Calculations on CuVO4 (C2/c) with the RPA on two polymorphs (on r²SCAN's orbitals) yield an energy above the other structure by the RPA of 58 meV per atom.
Calculations on calcite-type strontium carbonate with the RPA on two polymorphs (on r²SCAN's orbitals) yield an energy above the other structure by the RPA of 60 meV per atom.